Computed values

- interstitial N at the Σ5 symmetric tilt grain boundary (310)[001] in Al3Sc with the L12 (Cu3Au) structure, solute coverage of one atom per 1.06 nm²: DFT-PBEsol (remark: not checked against measurements) ΔE_seg for the preferred segregation site, vs an interstitial site in bulk Al3Sc (<0 = bound) -1.01 eV